At the r2SCAN+rVV10 level, RbKHfS3 (space group C2/c) shows an occupation n_4p per Rb atom of 6.0, a DOS-weighted average of E − E_VBM over occupied Rb 4p states of -10.38 eV, an occupation n_3p per K atom of 6.0, a DOS-weighted average of E − E_VBM over occupied K 3p states of -12.91 eV, an occupation n_5d per Hf atom of 2.6 and an occupation n_3p per S atom of 4.9.

At the r2SCAN+rVV10 level, RbKCdI4 (space group P21/m) shows an occupation n_5p per I atom of 5.6 and a DOS-weighted average of E − E_VBM over occupied I 5p states of -1.14 eV.

According to r2SCAN, K2CrO3(SO4) (space group P21/c) has an occupation n_2p per O atom of 4.8 and a DOS-weighted average of E − E_VBM over occupied O 2p states of -2.40 eV.

According to r2SCAN+rVV10, Rb3Y3PuTe8 (space group R-3m) has an occupation n_5s per Te atom of 1.7, a DOS-weighted average of E − E_VBM over occupied Te 5s states of -9.94 eV, an occupation n_5p per Te atom of 4.7 and a DOS-weighted average of E − E_VBM over occupied Te 5p states of -1.53 eV.